Computed values

At the r2SCAN level, gold replacing palladium in MnFe₃PdNi (Pm) (site fraction 1/6) shows a ΔE_sub of 0.4 eV.
At the LDA level, cadmium replacing copper in ordered CuInS₁.₅Te₀.₅ (C2) (site fraction 1/8) (remark: doubtful: it includes the strain energy of another functional's geometry) shows a ΔE_sub of 0.3 eV.
According to HSE06, calcium replacing niobium in Nb₂AlC MAX phase (P6₃/mmc) (site fraction 1/16) has a ΔE_sub of 2.6 eV.
At the PET-MAD-S 1.6 (machine-learned potential) level, As substituting for P in AgCuPS4 (I-4) (1 in 5) shows a ΔE_sub of 0.9 eV.
At the HSE06 level, indium replacing copper (site 3 of 3) in η2-AlCu (C2/m) (site fraction 1/15) shows a ΔE_sub of 2.1 eV.
At the mBEEF level, Nb substituting for Mg in Mg2VO4 (Fd-3m) (1 in 8) (remark: doubtful: it includes the strain energy of another functional's geometry) shows a ΔE_sub of 1.0 eV.
At the PBEsol level, titanium replacing tantalum in Li₂TaBiO₆ (R3) (site fraction 1/4) shows a ΔE_sub of 2.4 eV.
According to r2SCAN+rVV10, Sb substituting for B in AgBC4N4 (P-43m) (1 in 4) has a ΔE_sub of 3.6 eV.
According to HSE06+D3(BJ), N substituting for S in 1T-NbS2 (P-3m1) (1 in 18) has a ΔE_sub of 1.0 eV.
At the MACE-MPA-0+D3(BJ) (machine-learned potential) level, aluminum replacing hafnium in hafnium trisulfide (HfS₃) (P2₁/m) (site fraction 1/8) shows a ΔE_sub of 3.4 eV.
At the PET-OMat-S (machine-learned potential) level, Ag substituting for Sr in tetragonal SrHfO3 (I4/mcm) (1 in 6) shows a ΔE_sub of 7.0 eV.
At the HSE06 level, sodium replacing silicon in 1T-silicon ditelluride (site fraction 1/9) (remark: doubtful: it includes the strain energy of another functional's geometry) shows a ΔE_sub of 0.2 eV.